Simulation summary

Q: What does PBEsol on rescaled r²SCAN geometries give for Al (aluminum) (Fm-3m, no. 225) (remark: not checked against measurements)?
A: The bulk Sharvin conductance per unit area in the [1-21] direction at 300 K is 1.50 ×10¹⁵ S/m².

Task: estimate the RPBE on rescaled r²SCAN geometries result for Nb (niobium) (Im-3m, no. 229) (remark: not checked against measurements).
Answer: bulk Sharvin conductance per unit area in the [011] direction at 300 K 1.83 ×10¹⁵ S/m²

Task: estimate the PBEsol + non-self-consistent spin-orbit coupling on rescaled r²SCAN geometries result for RuAl (ruthenium aluminide) (Pm-3m, no. 221) (remark: not checked against measurements).
Answer: bulk Sharvin conductance per unit area in the [010] direction at 300 K 1.26 ×10¹⁵ S/m²

Q: What does RPBE on rescaled r²SCAN geometries give for TiN (titanium nitride) (Fm-3m, no. 225) (remark: not checked against measurements)?
A: The bulk Sharvin conductance per unit area in the [011] direction at 300 K is 1.23 ×10¹⁵ S/m².

Task: estimate the PBEsol on rescaled r²SCAN geometries result for Ni2Si (dinickel silicide) (Pnma, no. 62) (remark: not checked against measurements).
Answer: bulk Sharvin conductance per unit area in the [001] direction at 300 K 0.612 ×10¹⁵ S/m²

Task: estimate the RPBE on rescaled r²SCAN geometries result for MoSi2 (molybdenum disilicide) (I4/mmm, no. 139) (remark: not checked against measurements).
Answer: bulk Sharvin conductance per unit area in the [100] direction at 300 K 0.112 ×10¹⁵ S/m²

Q: What does PBEsol + non-self-consistent spin-orbit coupling on rescaled r²SCAN geometries give for NbAs (niobium arsenide) (I41md, no. 109) (remark: not checked against measurements)?
A: The bulk Sharvin conductance per unit area in the [100] direction at 300 K is 0.0464 ×10¹⁵ S/m².

Task: estimate the r²SCAN result for CoSi2 (Fm-3m) (remark: not checked against measurements).
Answer: bulk Sharvin conductance per unit area in the [100] direction at 300 K 0.793 ×10¹⁵ S/m²

Q: What does PBEsol on rescaled r²SCAN geometries give for VSi2 (P6222) (remark: not checked against measurements)?
A: The bulk Sharvin conductance per unit area in the [0001] direction at 300 K is 0.437 ×10¹⁵ S/m².

Q: What does PBEsol on rescaled r²SCAN geometries give for WC (tungsten carbide) (P-6m2, no. 187) (remark: not checked against measurements)?
A: The bulk Sharvin conductance per unit area in the [10-10] direction at 300 K is 0.303 ×10¹⁵ S/m².

Task: estimate the PBEsol on rescaled r²SCAN geometries result for Ir (iridium) (Fm-3m, no. 225) (remark: not checked against measurements).
Answer: bulk Sharvin conductance per unit area in the [1-10] direction at 300 K 2.04 ×10¹⁵ S/m²

Q: What does r²SCAN give for ZrN (zirconium nitride) (Fm-3m, no. 225) (remark: not checked against measurements)?
A: The bulk Sharvin conductance per unit area in the [011] direction at 300 K is 1.13 ×10¹⁵ S/m².

Q: What does RPBE on rescaled r²SCAN geometries give for Ru (P63/mmc) (remark: not checked against measurements)?
A: The bulk Sharvin conductance per unit area in the [2-1-10] direction at 300 K is 1.43 ×10¹⁵ S/m².

Q: What does PBEsol on rescaled r²SCAN geometries give for Cu (copper) (Fm-3m, no. 225) (remark: not checked against measurements)?
A: The bulk Sharvin conductance per unit area in the [100] direction at 300 K is 1.12 ×10¹⁵ S/m².

Task: estimate the PBEsol on rescaled r²SCAN geometries result for TaSi2 (P6222) (remark: not checked against measurements).
Answer: bulk Sharvin conductance per unit area in the [10-10] direction at 300 K 0.359 ×10¹⁵ S/m²

Q: What does RPBE on rescaled r²SCAN geometries give for NbSi2 (niobium disilicide) (P6222, no. 180) (remark: not checked against measurements)?
A: The bulk Sharvin conductance per unit area in the [0001] direction at 300 K is 0.340 ×10¹⁵ S/m².

Q: What does r²SCAN give for IrAl (Pm-3m, no. 221) (remark: not checked against measurements)?
A: The bulk Sharvin conductance per unit area in the [111] direction at 300 K is 0.308 ×10¹⁵ S/m².

Q: What does PBEsol + non-self-consistent spin-orbit coupling on rescaled r²SCAN geometries give for Ta (tantalum) (Im-3m, no. 229) (remark: not checked against measurements)?
A: The bulk Sharvin conductance per unit area in the [111] direction at 300 K is 1.81 ×10¹⁵ S/m².

Task: estimate the GGA-PBEsol result for Co (cobalt) (P63/mmc, no. 194) (remark: not checked against measurements).
Answer: bulk Sharvin conductance per unit area in the [1-210] direction at 300 K 1.12 ×10¹⁵ S/m²

Q: What does PBEsol on rescaled r²SCAN geometries give for RhSi (rhodium silicide) (P213, no. 198) (remark: not checked against measurements)?
A: The bulk Sharvin conductance per unit area in the [100] direction at 300 K is 0.0982 ×10¹⁵ S/m².

Q: What does r²SCAN give for Au (gold) (Fm-3m, no. 225) (remark: not checked against measurements)?
A: The bulk Sharvin conductance per unit area in the [1-10] direction at 300 K is 0.902 ×10¹⁵ S/m².